Pt₃S₂Se₂Te₂ [P3m1], P_S (site 2 of 2), 1 out of 8 by rVV10 => ΔE_sub 0.23 eV
B2 NiMn, Rh_Ni, 1 out of 16 by PBEsol => ΔE_sub -0.09 eV
PtOF₂, Cl_F (2-fold site) in a sheet, 1 out of 16 by r²SCAN+D3(BJ)-ATM (remark: doubtful: the cell isn't fully relaxed) => ΔE_sub 1.30 eV
Ta₂PdS₆ [C2/m], C_S (site 3 of 3), 1 out of 18 by r²SCAN+rVV10 (remark: doubtful: it includes the strain energy of another functional's geometry) => ΔE_sub 4.14 eV
CrTiTaC₃ [Cm], Mn_Cr (site 2 of 2), 1 out of 4 by MACE-MPA-0 (machine-learned potential) (remark: doubtful) => ΔE_sub 0.74 eV
RbNaMg2Bi2 [P4mm], Be substituting for Mg, 1 in 8 by PBEsol => ΔE_sub 1.61 eV
AgCN₄H₄ [P-1], Pt_Ag, 1 out of 4 by r²SCAN+D3(BJ)-ATM => ΔE_sub 1.39 eV
GaAlAsSb [Cm], Mg_Ga (site 1 of 3), 1 out of 9 by r2SCAN (remark: doubtful) => ΔE_sub 0.01 eV
ZrPtSe₄ [C2/m], P_Se (next to 3 Pt), 1 out of 24 by rVV10 => ΔE_sub 0.40 eV
GaAl₃As₂Sb₂ [P3m1], Hg_Ga, 1 out of 4 by r2SCAN => ΔE_sub 1.14 eV
MgScInS4 [Imma], Se substituting for S (next to 1 In, 2 Mg and 1 Sc), 1 in 16 by HSE06 (remark: doubtful: it includes the strain energy of another functional's geometry) => ΔE_sub 0.36 eV
MnGaGe [P4/nmm], Li_Ga, 1 out of 8 by HSE06 => ΔE_sub -0.31 eV
Ta₅Mo [P-3m1], vanadium incorporated on the Mo sublattice, 1 out of 6 by PBEsol => ΔE_sub 0.54 eV
BaPtP2 [P2/m], Cu substituting for Pt, 1 in 8 by PET-OMat-S (machine-learned potential) => ΔE_sub 1.64 eV
BaMnNiP2 [I-4m2], Cd substituting for Mn, 1 in 5 by SOGGA (remark: doubtful: it includes the strain energy of another functional's geometry) => ΔE_sub 2.22 eV
NaScPb₂O₆ [R3], Bi_Pb (site 1 of 2), 1 out of 6 by r2SCAN => ΔE_sub -0.04 eV